formula  symmetry  system  functional  remark  result
amorphous mixed oxide of indium, gallium and zinc in the atomic proportions 3:2:1  -  O atom (bonded to 2 In and 1 Ga; 3.49 Å from the defect) at interstitial H (charge +1; as a hydroxyl; nearest metals Ga at 2.5 Å, In at 2.6 Å, In at 2.7 Å, In at 2.8 Å and In at 2.8 Å)  HSE06 on r²SCAN geometries  such values missed their lab check; a learned potential made the glass  ¹⁷O quadrupolar coupling constant C_Q 4.96 MHz
NiSi  Pnma  dissolved Hf, rich limits set by the pure elements or spontaneous vacancies, ignoring other compounds  optB86b-vdW on r²SCAN geometries  the same calculation in r2SCAN missed its lab check; this route is in doubt  equilibrium activation energy for diffusion by the Ni vacancy mechanism, relative to its most stable site (Ni-rich limit) 5.77 eV; Q (V_Ni mechanism, equilibrium, Si-rich, from the most stable site) 2.83 eV
P-for-Zr substitution in amorphous Ni₅₀Zr₅₀  -  unweighted average over sites  r²SCAN  a learned potential made the glass  P Bader charge -1.10 e; V_Bader(P) 18.6 Å³; μ(P) 0 μ_B; dNN of P 2.27 angstrom
the gas-phase ligand exchange GeH3Cl + AlH3 → GeH4 + AlH2Cl  -  -  ωB97M-V//ωB97X-D3(BJ)  not checked against measurements  enthalpic barrier at 298 K from infinitely separated reactants along the singlet reaction path -3.5 kJ mol⁻¹
Co/Si-terminated CoSi(100) with one Co atom 0.1 Å below the surface replaced by Sc  -  off-site relaxation of Sc  BEEF-vdW on rescaled rev-vdW-DF2 geometries  the same calculation in rev-vdW-DF2 missed its lab check on pure metals  solute segregation energy (zero at the corresponding site 4.3 Å deep, negative where this site is more stable) -2.41 eV
(101) surface of α-cristobalite SiO₂ with 4.9 Q³ silanols/nm²  -  band of the C-C stretch of CH bonded to two C and Hf (mixed with the rock of CH3 bonded to N; the lower in wavenumber of 2 such; one mode per cell) at the reacting site before the step O-Hf(C5H5)(NMe2)2* → O-HfH(C5H5)(NMe2)* + MeN=CH2 (earlier: HfCp(NMe2)3 binds at O-H and loses NMe2 as HNMe2), 1.6 nm² surface cell  rev-vdW-DF2  not checked against measurements  infrared intensity I⊥ (per cell, field perpendicular to the surface plane) 0.6 km/mol
hydroxyl-terminated α-Al₂O₃(0001), 15.3 bridging OH per nm²  -  reaction O-AlEt2* + H2O2 → O-AlEt(OEt)* + H2O (oxidant's insertion; following O-H* + AlEt3 → O-AlEt2* + C2H6; the grafted Al is bonded to one O and one OH of the surface), 1.37 nm² supercell  transition-state theory on RPBE//r²SCAN+rVV10  not checked against measurements  log10[k(300 °C)/s⁻¹], starting from the adsorbed state 6.9; log10[k(400 °C)/s⁻¹], starting from the adsorbed state 7.7
Ru(0001)/β-Si₃N₄(0001) CSL heterointerface containing O  -  one impurity atom per 1.58 nm², near-coincidence match of 25:3 surface cells, in-plane rotation 30°, misfit accommodated by straining Si₃N₄ 2.6% and 2.6%  r²SCAN  not checked against measurements; an idealized interface, with no sites tried inside the Si3N4; the fracture surfaces are metastable; includes a transfer of charge that parted faces wouldn't have  free-surface segregation energy from an interstitial site in bulk Ru (negative if bound), solute on the Si₃N₄ fracture surface -2.25 eV
wurtzite GaN with Zn on 16.7% of the cation sites and Ti on 16.7% of the cation sites  -  (0001) film at +2% biaxial strain, one quasi-random Ga32Zn8Ti8N48 cell, uniform polarization reversal through the layered hexagonal structure  r²SCAN+rVV10  not checked against measurements  transition-state energy for polarization switching, relative to the initial polar state 311.5 meV per formula unit; ΔE(reversed − initial), same dopant site occupancy -0.4 meV per formula unit; half of the polarisation reversal 2P_s along the c-axis 122.2 μC/cm2
interstitial O near the interface of HfO₂/SiO₂ on Si(001)  -  depth 0.8 Å in Si at interface 1 (top (001) Si face against SiO₂), bonded to 2 Si in charge state 0 and to 2 Si in charge state -2  HSE  one site in one model; one charge is only metastable; the defect moves or rebonds away from this site; not converged with the cell's size; its depth differs with its charge; this method missed its lab check  defect level (0/-1) above EV of silicon 5.48 eV; EC − Et (0/-1, Si) -4.35 eV; 0/-1 trap level above the valence band edge of amorphous SiO₂ 9.35 eV; E_CBM(a-SiO₂) − ε(0/-1) -1.88 eV; 0/-1 trap level above the valence band edge of amorphous HfO₂ 8.68 eV; E_CBM(a-HfO₂) − ε(0/-1) -3.12 eV
amorphous indium gallium oxide with an atomic In:Ga ratio of 1:5  -  O atom (bonded to 1 In and 2 Ga; 3.24 Å from the defect) at interstitial H (charge +1; as a hydroxyl; nearest metals Ga at 2.3 Å, Ga at 2.5 Å, In at 2.8 Å, Ga at 2.8 Å and In at 3.3 Å)  LAK on r²SCAN geometries  such values missed their lab check; a learned potential made the glass; includes a lasting rearrangement of the glass  ¹⁷O quadrupolar coupling constant C_Q 2.81 MHz
a single Al adatom on Si(100)-(2×1), with one OH and one H on each dimer, and every OH on the same side of the row  -  -  HSE06//r²SCAN+rVV10  the same calculation in r2SCAN+rVV10 missed its lab check on barriers; the adatom is only metastable, as it can react with the surface; may depend on the cell and k-mesh  minimum activation energy for surface diffusion by hopping 0.576 eV; Ed (hopping, second easiest direction) 0.670 eV